Calculated properties

formula; space group; system; method; remark; result
HgCdTe2; R3m; -; r2SCAN+rVV10; -; "vibrational free energy (50 K) 14 meV/atom; vibrational free energy (100 K) 4 meV/atom; vibrational free energy (200 K) -32 meV/atom; vibrational free energy (298 K) -79 meV/atom; vibrational free energy (600 K) -270 meV/atom; vibrational free energy (1000 K) -582 meV/atom"
Ta2AlC MAX phase; P63/mmc, #194; at 600 K; DFT-r2SCAN; -; "median free path (heat carriers) 45 nm; median speed (heat carriers) 2.4 km/s; median lifetime (heat carriers) 19 ps"
Bi1 Mn1 S5 Sr2; Cmc21, #36; at 300 K; DFT-r2SCAN; -; "frequency below which heat is carried (50%) 34 cm-1; frequency below which heat is carried (90%) 113 cm-1"
Al2 Ba1 S4; Cccm, #66; at 600 K; r2SCAN+rVV10; -; "lattice thermal conductivity within one 100 nm grain (a) 3.9 W/(m K); lattice thermal conductivity within one 100 nm grain (b) 1.2 W/(m K); lattice thermal conductivity within one 100 nm grain (c) 1.0 W/(m K)"
Bi1 O1 S1; I4/mmm, #139; conduction electrons; r2SCAN + spin-orbit coupling; The undoped crystal's own electrons and holes change the coefficient by 10 μV/K or more up to 10¹⁸ per cm³ at 600 K and up to 10¹⁹ at 900 K, and the second set's often at heavier doping and lower temperature too. Those values hang on the gap, and on giving electrons and holes the same relaxation time. r2SCAN usually makes a gap too narrow. HSE06 gives these bands a gap of 0.92 eV; "highest power factor over relaxation time (300 K) 3.9 ×10¹⁰ W/(m K² s); highest power factor over relaxation time (600 K) 9.6 ×10¹⁰ W/(m K² s); highest power factor over relaxation time (900 K) 17 ×10¹⁰ W/(m K² s)"
Bi2 Dy1 I1 O4; P4/mmm, #123; -; DFT-r2SCAN; without LO-TO splitting; highest zone-center phonon 537 cm⁻¹
F7 Sn1 Y1; P21, #4; -; DFT-r2SCAN; signs depend on the cell's orientation; "piezoelectric stress coefficient (e14) 0.05 C/m²; piezoelectric stress coefficient (e16) -0.18 C/m²; piezoelectric stress coefficient (e21) -0.32 C/m²; piezoelectric stress coefficient (e22) -0.31 C/m²; piezoelectric stress coefficient (e23) -0.07 C/m²; piezoelectric stress coefficient (e25) 0.01 C/m²"
Ir1 Si1 Ta1; F-43m, #216; at 300 K; DFT-r2SCAN; -; "median free path (heat carriers) 190 nm; median speed (heat carriers) 2.5 km/s; median lifetime (heat carriers) 57 ps"
As4 Ba4 Hf1; P42/nmc, #137; -; r2SCAN+rVV10; -; "rms displacement at 298 K (Ba, c) 0.130 Å; rms displacement at 298 K (Ba, perpendicular to c) 0.120 Å; rms displacement at 298 K (Hf, c) 0.093 Å; rms displacement at 298 K (Hf, perpendicular to c) 0.097 Å; rms displacement at 298 K (As, c) 0.130 Å; rms displacement at 298 K (As, perpendicular to c) 0.115 Å"
Co4MnSe8; F-43m; at 300 K; DFT-r2SCAN; -; "frequency below which heat is carried in 100 nm grains (50%) 53 cm-1; frequency below which heat is carried in 100 nm grains (90%) 118 cm-1"
O9 Pb3 Ti1 Zr2; Cm, #8; -; DFT-r2SCAN; -; formation energy -2.65 eV per atom
Cu2 O4 W1; P-1, #2; holes; HSE06 + spin-orbit coupling; The holes are so heavy that they may hop rather than move in bands, which the calculation assumes; "Seebeck coefficient at 600 K (doping 1e+18 per cm³) 760 μV/K; Seebeck coefficient at 600 K (doping 1e+19 per cm³) 562 μV/K; Seebeck coefficient at 600 K (doping 1e+20 per cm³) 363 μV/K; Seebeck coefficient at 600 K (doping 1e+21 per cm³) 158 μV/K"
Al1 Cr3 Mg2 S8; R-3m, #166; -; DFT-r2SCAN; -; isochoric specific heat at 298 K 0.621 J/(g K)
CuZnCoF6; C2/c; at 300 K; r2SCAN+U; -; "lattice thermal conductivity (a) 4.1 W/(m K); lattice thermal conductivity (b) 3.1 W/(m K); lattice thermal conductivity (c) 2.7 W/(m K)"
Ag2MnAlSe4; I-4; at 300 K; r2SCAN+rVV10; -; "frequency below which heat is carried (50%) 21 cm-1; frequency below which heat is carried (90%) 84 cm-1"
hP12-WB2; -; -; r2SCAN + spin-orbit coupling; The undoped crystal's own electrons and holes change the coefficient by 10 μV/K or more up to 10²¹ per cm³ at 300 K, up to 10²¹ at 600 K and up to 10²¹ at 900 K, and the second set's often at heavier doping and lower temperature too. Those values, of which some even have their sign reversed, hang on the overlap, and on giving electrons and holes the same relaxation time. r2SCAN can close a real gap; "undoped conductivity over relaxation time (300 K) 630 ×10¹⁸ per Ω m s; undoped conductivity over relaxation time (600 K) 640 ×10¹⁸ per Ω m s; undoped conductivity over relaxation time (900 K) 640 ×10¹⁸ per Ω m s"
MnPt; P4/mmm; -; DFT-r2SCAN; -; "mean linear thermal expansion (1000 K) 11.1 ppm/K; mean linear thermal expansion (1300 K) 11.2 ppm/K"
KAg2AsO4; I-42m; -; DFT-r2SCAN; -; "powder d 5.62 pm/V; largest d with pump and harmonic polarised alike 7.68 pm/V; Miller ratio 0.268 pm/V"
Y3TaO7; C2221; electrons; HSE06 + spin-orbit coupling; -; "Seebeck coefficient at 300 K (doping 1e+18 per cm³) -573 μV/K; Seebeck coefficient at 300 K (doping 1e+19 per cm³) -377 μV/K; Seebeck coefficient at 300 K (doping 1e+20 per cm³) -199 μV/K; Seebeck coefficient at 300 K (doping 1e+21 per cm³) -69 μV/K"
Al1 Ba2 Nb1 O6; Fm-3m, #225; -; DFT-r2SCAN; -; "mean on site force constant (Ba) 154 N/m; mean on site force constant (Al) 204 N/m; mean on site force constant (Nb) 455 N/m; mean on site force constant (O) 182 N/m"
Gd1 P1 Pd1; P63/mmc, #194; -; DFT-r2SCAN; -; "highest phonon frequency 353 cm-1; mean phonon frequency 157 cm-1; Debye temperature of the mean phonon frequency 301 K; widest phonon gap 104 cm-1; zero point energy 29.2 meV/atom; isochoric specific heat at 298 K 0.239 J/(g K)"
Cl1 Cs1 F3 Sb1; I-42m, #121; -; DFT-r2SCAN; -; static dielectric constant 13.4
Cd2 Te3 Zn1; Cc, #9; -; r2SCAN+rVV10 and r2SCAN; -; "strongest infrared line 145 cm-1; strongest infrared line's intensity 145 km/mol; total infrared intensity 766 km/mol; highest polar longitudinal frequency 190 cm-1"
Au2 Ba1 Ge1 S2 Se2; C2, #5; -; r2SCAN+rVV10 and r2SCAN; signs depend on the cell's orientation; "piezoelectric stress coefficient (e14) 0.12 C/m²; piezoelectric stress coefficient (e16) 0.07 C/m²; piezoelectric stress coefficient (e21) -0.12 C/m²; piezoelectric stress coefficient (e22) -0.08 C/m²; piezoelectric stress coefficient (e23) 0.10 C/m²; piezoelectric stress coefficient (e25) 0.11 C/m²"